{"formula": "ScHf3Al8", "sg": "P3m1", "case": "neutral nitrogen interstitial (N_i), 36-atom cell", "xc": "TM", "D(E) averaged from about 0.4 eV below to about 0.4 eV above EF [states/eV per atom]": 0.383}
{"formula": "Au5Ag4In3", "sg": "Cm", "case": "neutral vacancy on the indium sublattice (V_In) (next to 3 Ag, 5 Au and 4 In), 36-atom cell", "xc": "HSE06", "D(E) averaged from about 0.4 eV below to about 0.4 eV above EF [states/eV per atom]": 0.234}
{"formula": "Co2AlSi2", "sg": "P-3m1", "case": "manganese atom occupying an aluminum lattice site (Mn_Al), 1 in 6", "xc": "HSE06", "D(E) averaged from about 0.4 eV below to about 0.4 eV above EF [states/eV per atom]": 0.237, "spin polarisation in the vicinity of the Fermi level [%]": -8.71, "net spin magnetic moment per cell [Bohr magnetons]": 4.277, "maximum local spin moment [Bohr magnetons]": 3.807}
{"formula": "Ni7Au2", "sg": "P-31m", "case": "iron atom occupying a nickel lattice site (Fe_Ni) (next to 6 Au and 6 Ni), 1 in 21", "xc": "HSE06", "D(E) averaged from about 0.4 eV below to about 0.4 eV above EF [states/eV per atom]": 0.276, "spin polarisation in the vicinity of the Fermi level [%]": -39.00, "net spin magnetic moment per cell [Bohr magnetons]": 20.96, "maximum local spin moment [Bohr magnetons]": 3.533}
{"formula": "PdAu7", "sg": "Fm-3m", "case": "neutral palladium self-interstitial (Pd_i), 32-atom cell", "xc": "r2SCAN+SOC", "D(E) averaged from about 0.4 eV below to about 0.4 eV above EF [states/eV per atom]": 0.306}
{"formula": "Ti5Se4", "sg": "I4/m", "case": "iodine atom occupying a selenium lattice site (I_Se), 1 in 12", "xc": "LDA", "D(E) averaged from about 0.4 eV below to about 0.4 eV above EF [states/eV per atom]": 0.765}
{"formula": "Nb3Se4", "sg": "P63/m", "case": "Te substituting for Se (6-fold site), 1 in 24", "xc": "HSE06", "D(E) averaged from about 0.4 eV below to about 0.4 eV above EF [states/eV per atom]": 0.289}
{"formula": "TiPt3S3Se5", "sg": "Cm", "xc": "rev-vdW-DF2", "D(E) averaged from about 0.4 eV below to about 0.4 eV above EF [states/eV per atom]": 0.204}
{"formula": "Cu3SbSe4", "sg": "I-42m", "xc": "vdW-DF3-opt1", "D(E) averaged from about 0.4 eV below to about 0.4 eV above EF [states/eV per atom]": 0.380}
{"formula": "Sn3Ge3Si", "sg": "Cm", "xc": "rev-vdW-DF2", "D(E) averaged from about 0.4 eV below to about 0.4 eV above EF [states/eV per atom]": 0.081}
{"formula": "Ga7AlN5As3", "sg": "Cm", "case": "neutral vacancy on the arsenic sublattice (V_As) (site 3 of 3), 32-atom cell", "xc": "HSE06", "D(E) averaged from about 0.4 eV below to about 0.4 eV above EF [states/eV per atom]": 0.098}
{"formula": "PdAuSnBi", "sg": "P3m1", "case": "neutral gold-on-palladium antisite defect (Au_Pd), 36-atom cell", "xc": "PBEsol", "D(E) averaged from about 0.4 eV below to about 0.4 eV above EF [states/eV per atom]": 0.441}
{"formula": "PtTe", "sg": "R-3m", "case": "P substituting for Te, 1 in 26", "xc": "r2SCAN+D3(BJ)", "D(E) averaged from about 0.4 eV below to about 0.4 eV above EF [states/eV per atom]": 0.418}
{"formula": "Co2VSi2", "sg": "I4/mmm", "xc": "optB86b-vdW", "D(E) averaged from about 0.4 eV below to about 0.4 eV above EF [states/eV per atom]": 0.854}
{"formula": "Sc2AsO", "sg": "R-3m", "case": "gallium atom occupying an arsenic lattice site (Ga_As), 1 in 7", "xc": "LDA", "D(E) averaged from about 0.4 eV below to about 0.4 eV above EF [states/eV per atom]": 0.470}
{"formula": "PdAu", "sg": "C2/m", "case": "neutral Pd vacancy, 36-atom cell", "xc": "PBEsol", "D(E) averaged from about 0.4 eV below to about 0.4 eV above EF [states/eV per atom]": 0.947}